Within GGA-PBE, a Li2Pt(11-20) slab (P6/mmm, #191) (thickness t = 8.3 Å) is found to have a work function of 3.39 eV.

B2 CoAl (Pm-3m) was studied in PW91, where its density of states within about 0.4 eV of the Fermi level equals 0.443 states/eV per atom.